Calculations on Ge2SeS (Pmc21) (T = 600 K) with r2SCAN+rVV10 yield a frequency below which heat is carried (50%) of 50 cm-1 and a frequency below which heat is carried (90%) of 107 cm-1.